Computed values

rev-vdW-DF2//r2SCAN+rVV10 predicts that dicarbonyl(methylcyclopentadienyl)(nitrosyl)molybdenum adsorbed on a full inhibitor layer of aniline (bound by aniline → C6H6N* + ½ H2; 4.5 per nm²) on clean (100)-oriented TiN surface (supercell area of 1.78 nm²) (remark: not checked against measurements; its electronic state is in doubt) has an adsorption energy of the intact molecule, negative when bound of -0.43 eV.
optB88-vdW//r2SCAN+rVV10 gives H2 adsorbed on O-MoOCl3*-bearing hydroxylated monoclinic ZrO2(-111) (4.5 bridging OH per nm²), from O-H* + MoOCl4 → O-MoOCl3* + HCl (supercell area of 1.33 nm²) (remark: not checked against measurements) an adsorption energy of the intact molecule, negative when bound of -0.18 eV.
HSE06-D3(BJ)//r2SCAN+rVV10 gives (1,3-cyclohexadiene)(methylcyclopentadienyl)iridium adsorbed on a full inhibitor layer of (dimethylamino)trimethylsilane (bound by SiMe3(NMe2) + H* → SiC3H9* + C2H7N; 2.8 per nm²), less one molecule per cell, on a-SiO2 (4.1 OH/nm²) (supercell area of 1.45 nm²) (remark: not checked against measurements; one patch of a glass that a learned potential made; the slab has a lower form) an adsorption energy of the intact molecule, negative when bound of -0.79 eV.
r2SCAN+rVV10 gives MoCl5 adsorbed on a full inhibitor layer of pyridine (bound by pyridine → C5H4N* + ½ H2; 5.2 per nm²) on bare cubic-phase TaN(100) with a distortion (supercell area of 1.54 nm²) (remark: not checked against measurements; the adsorbed precursor is ionized, so this holds only at about one per cell; the ideal slab's distortion is peculiar to this cell; the reference layer relaxed to a lower form) an adsorption energy of the intact molecule, negative when bound of -2.57 eV.
r2SCAN+rVV10 gives bis(ethylcyclopentadienyl)ruthenium adsorbed on a full inhibitor layer of (dimethylamino)trimethylsilane (bound by SiMe3(NMe2) → SiC5H14N* + ½ H2; 2.0 per nm²), less one molecule per cell, on clean Cu(100) surface (supercell area of 1.01 nm²) (remark: not checked against measurements; crowded by its periodic images) an adsorption energy of the intact molecule, negative when bound of -1.13 eV.
rev-vdW-DF2//r2SCAN+rVV10 gives H2 adsorbed on a full inhibitor layer of butyltrihydroxysilane (bound by Si(nBu)(OH)3 + NH2* → SiC4H11O3* + NH3; 3.4 per nm²) on a-Si3N4 with 4.3 NH2/nm² and 4.3 NH/nm² (supercell area of 1.16 nm²) (remark: r2SCAN+rVV10 missed its lab check on layers' densities and losses; one patch of a glass that a learned potential made; the slab has a lower form) an adsorption energy of the intact molecule, negative when bound of -0.03 eV.
optB88-vdW//r2SCAN+rVV10 gives MoCl5 adsorbed on a full inhibitor layer of phenol (bound by phenol → C6H5O* + ½ H2; 2.7 per nm²), less one molecule per cell, on bare W(110) (1.48 nm² cell) (remark: not checked against measurements) an adsorption energy of the intact molecule, negative when bound of -4.05 eV.
r2SCAN+rVV10 gives MoO2Cl2 adsorbed on a full inhibitor layer of aniline (bound by aniline + NH2* → C6H6N* + NH3; 3.8 per nm²) on aminated monoclinic HfO2(001), with 3.8 bridging NH2 and 3.8 bridging OH per nm² (1.06 nm² cell) (remark: not checked against measurements; the slab has a lower form) an adsorption energy of the intact molecule, negative when bound of -0.61 eV.
r2SCAN+rVV10 gives bis(cyclopentadienyl)ruthenium adsorbed on Si(100)-(2×1), with one Cl on each dimer atom (1.18 nm² cell) (remark: not checked against measurements) an adsorption energy of the intact molecule, negative when bound of -0.58 eV.
optB88-vdW//r2SCAN+rVV10 predicts that MoCl5 adsorbed on a full inhibitor layer of isopropanol (bound by iPrOH + OH* → C3H7O* + H2O; 3.6 per nm²) on a-Al2O3 (7.2 OH/nm²) (supercell area of 1.11 nm²) (remark: not checked against measurements; one patch of a glass that a learned potential made; the slab has a lower form) has an adsorption energy of the intact molecule, negative when bound of -0.56 eV.
r2SCAN+rVV10 gives bis(cyclopentadienyl)cobalt adsorbed on a full inhibitor layer of butanethiol (bound by BuSH → C4H9S* + ½ H2; 6.1 per nm²), less one molecule per cell, on clean Co(0001) surface (supercell area of 1.47 nm²) (remark: not checked against measurements) an adsorption energy of the intact molecule, negative when bound of -0.53 eV.
rev-vdW-DF2//r2SCAN+rVV10 predicts that bis(ethylcyclopentadienyl)ruthenium adsorbed on a full inhibitor layer of aniline (bound by aniline → C6H6N* + ½ H2; 4.3 per nm²) on bare NiAl(110) (0.92 nm² cell) (remark: not checked against measurements) has an adsorption energy of the intact molecule, negative when bound of -0.69 eV.
rev-vdW-DF2//r2SCAN+rVV10 predicts that MoCl5 adsorbed on a full inhibitor layer of (dimethylamino)trimethylsilane (bound by SiMe3(NMe2) → SiC3H9* + C2H6N*; 1.1 per nm²), less one molecule per cell, on Ru(0001) + (2×2)-O_hcp at θ = 1/4 (supercell area of 1.76 nm²) (remark: not checked against measurements) has an adsorption energy of the intact molecule, negative when bound of -3.92 eV.
optB88-vdW//r2SCAN+rVV10 predicts that bis(ethylcyclopentadienyl)ruthenium adsorbed on a full inhibitor layer of (dimethylamino)trimethylsilane (bound by SiMe3(NMe2) → SiC5H14N* + ½ H2; 2.0 per nm²) on bare tetragonal W2N(001), of the β-Mo2N type (1.46 nm² cell) (remark: not checked against measurements; its electronic state is in doubt; the slab has a lower form) has an adsorption energy of the intact molecule, negative when bound of -1.25 eV.
rev-vdW-DF2//r2SCAN+rVV10 gives H2 adsorbed on amorphous MoO3 with 4.1 OH per nm² (a model of molybdenum's native oxide), carrying the product of Ru(cymene)(chd) → Ru(cymene)* + chd (1.46 nm² cell) (remark: not checked against measurements; includes a rearrangement of the surface; one patch of a glass that a learned potential made; the precursor's own reaction is doubtful) an adsorption energy of the intact molecule, negative when bound of -0.26 eV.
optB88-vdW//r2SCAN+rVV10 gives MoO2Cl2 adsorbed on a full inhibitor layer of 1,3-diisopropylimidazol-2-ylidene (bound by IiPr → C9H15N2* + ½ H2; 2.0 per nm²) on clean Mo(110) surface (supercell area of 1.54 nm²) (remark: not checked against measurements; the adsorbed precursor is ionized, so this holds only at about one per cell; the reference layer relaxed to a lower form) an adsorption energy of the intact molecule, negative when bound of -1.45 eV.
r2SCAN+rVV10 predicts that bis(ethylcyclopentadienyl)ruthenium adsorbed on a full inhibitor layer of 3-hexyne (bound by hexyne + H* → C6H11*; 2.8 per nm²) on native copper oxide modeled as Cu2O(100) with 5.6 bridging OH nm⁻² (supercell area of 1.43 nm²) (remark: not checked against measurements) has an adsorption energy of the intact molecule, negative when bound of -0.77 eV.
ωB97M-V//r2SCAN+rVV10 gives SiH3Cl adsorbed on (2×1)-reconstructed Si0.5Ge0.5(100) with each dimer atom capped by one Cl (supercell area of 1.22 nm²) (remark: not checked against measurements; one random arrangement of the alloy) an adsorption energy of the intact molecule, negative when bound of -0.23 eV.
r2SCAN+rVV10 predicts that tetrakis(dimethylamido)hafnium adsorbed on a full inhibitor layer of butylphosphonic acid (bound by BuPO3H2 → PC4H10O3* + H*; 2.8 per nm²) on OH-terminated wz-CoO(0001), 5.7 bridge-bonded OH per nm², a model for cobalt's native oxide (supercell area of 1.40 nm²) (remark: not checked against measurements) has an adsorption energy of the intact molecule, negative when bound of -0.98 eV.